When diffusion of the interstitial H in bulk rock-salt TiN is calculated with DFT-r2SCAN (remark: not checked against measurements), the diffusion barrier is 0.29 eV.

We ran DFT-HSE06 on diffusion of the O self-interstitial along the (101) twin boundary in monoclinic ZrO2 (charge -2) (remark: not checked against measurements; no finite-size charge correction) and found that its migration energy barrier in the [010] direction is 0.74 eV, its migration energy barrier in the [-101] direction is 0.57 eV and its lowest-direction migration energy relative to bulk is 0.35 eV.

We ran RPBE on Al vacancy in Al3Hf (I4/mmm) (D022 structure) (remark: the same calculation in r2SCAN missed its lab check on diffusion in compounds) and found that its activation energy for migration within the ab plane is 1.09 eV, its Q⊥c (formation plus migration), stoichiometric crystal at 300 °C is 3.02 eV, its migration energy along the c axis is 1.10 eV and its activation energy for diffusion along c (formation + migration), stoichiometric crystal at 300 °C is 3.03 eV.

We ran DFT-PBEsol on V_Cu-V_Al divacancy in AlCu3 (Pmmn) (with the a axis shorter than b) (remark: the same calculation in r2SCAN missed its lab check on diffusion in compounds; its lowest form is 2 × Cu vacancy plus Cu on Al's site; a lower path may exist) and found that its E_m (∥ a) is 1.11 eV, its Q_a (E_f + E_m), stoichiometric crystal at 300 °C is 3.49 eV, its migration barrier along the a axis relative to the lowest metastable state on the path is 0.79 eV, its saddle-point energy relative to the unreconstructed defect, along a is 0.87 eV, its migration energy along the b axis is 1.12 eV and its b-axis diffusion activation energy, E_f + E_m, stoichiometric crystal at 300 °C is 3.50 eV.

When V_Si on the Si-terminated (101) surface of MnP-type NiSi (top atoms shifted to the lowest form found in the cut's own cell) is calculated with RPBE (remark: the same calculation in r2SCAN missed its lab check on pure metals' adatoms; a lower path may exist; this form of the face wouldn't be stable in equilibrium), the migration energy E_m for motion across [010] is 1.55 eV and the activation energy Q for diffusion transverse to [010], formation plus migration, at exact stoichiometry and 300 °C is 2.05 eV.

We ran RPBE on Si_i in Si3Ti5 (P63/mcm) (remark: the same calculation in r2SCAN missed its lab check on diffusion in compounds; uses lower magnetic states in which it wasn't relaxed) and found that its migration energy along the c axis is 2.37 eV and its activation energy for diffusion along c (formation + migration), stoichiometric crystal at 300 °C is 3.84 eV.

When Ni diffusing by the vacancy mechanism in Si2Ti (Fddd) (on Si's site, paired with a vacancy of Si, axes a < b < c) is calculated with RPBE on r2SCAN geometries (remark: not checked against measurements; activation energies built on it missed their lab check), the diffusion barrier along [1-10] is 0.80 eV, the upper bound on the migration barrier for three-dimensional diffusion is 0.85 eV and the highest saddle-point energy for solute jumps, relative to the most stable solute–vacancy pair is 0.64 eV.